## rhombohedral Hg3UO6 (R-3, #148)
r2SCAN meta-GGA results
magnetic moment per atom: 0.00 Bohr magnetons per atom

## triclinic TlH2PO4 (thallium dihydrogen phosphate) (P-1, #2)
r2SCAN+rVV10 results
magnetic moment per atom: 0.00 Bohr magnetons per atom

## orthorhombic LiIn4P3TeS (Imm2, #44)
r2SCAN+rVV10 results
magnetic moment per atom: 0.00 Bohr magnetons per atom

## monoclinic Sc3TeS (P2_1/m, #11)
r2SCAN meta-GGA results
magnetic moment per atom: 0.00 Bohr magnetons per atom

## tetragonal HgIn4Br5 (P4/m, #83)
r2SCAN+rVV10 results
magnetic moment per atom: 0.00 Bohr magnetons per atom

## monoclinic Mg2GaSbN4 (Pc, #7)
r2SCAN meta-GGA results
magnetic moment per atom: 0.00 Bohr magnetons per atom

## Ni2Al3Ge (Pnma)
r2SCAN meta-GGA results
magnetic moment per atom: 0.00 Bohr magnetons per atom

## Li7Nb8O24 (P1)
r2SCAN meta-GGA results
remark: the magnetic order is undecided
magnetic moment per atom: 0.03 Bohr magnetons per atom

## tetragonal Tm2GaAs2 (P4/nmm, #129)
r2SCAN meta-GGA results
remark: 4f moments left out
magnetic moment per atom: 0.00 Bohr magnetons per atom

## hexagonal Sr7LaSi16 (P6/mmm, #191)
r2SCAN+rVV10 results
magnetic moment per atom: 0.00 Bohr magnetons per atom

## tetragonal CaPb2SnSe4 (P4/mmm, #123)
r2SCAN+rVV10 results
magnetic moment per atom: 0.00 Bohr magnetons per atom

## EuDy2Ta2WN6 (Cmcm)
r2SCAN meta-GGA results
remark: 4f moments left out; the magnetic order is undecided
magnetic moment per atom: 0.58 Bohr magnetons per atom

## rock-salt ScS (Fm-3m)
r2SCAN meta-GGA results
magnetic moment per atom: 0.00 Bohr magnetons per atom

## tetragonal K2MgV2O7 (P4_2/mnm, #136)
r2SCAN+U results
magnetic moment per atom: 0.00 Bohr magnetons per atom

## YbS2 (Pa-3)
r2SCAN meta-GGA results
magnetic moment per atom: 0.00 Bohr magnetons per atom

## rhombohedral Sc3Ti4N8 (R-3m, #166)
r2SCAN meta-GGA results
magnetic moment per atom: 0.00 Bohr magnetons per atom